Simulation summary

DFT (r2SCAN) gives C impurity at an interstitial site in the Σ75 asymmetric GB of fcc Cu, θ = 52.2°, (3 -4 0)/(2 -11 10) (site no. 37 of 70 in order of increasing energy from a machine-learning potential, 1.04 solutes per nm²) (remark: not checked against measurements; may depend on the cell's size) a ΔE_seg (reference: solute at its most stable site in bulk Cu, negative = favourable) of -0.52 eV.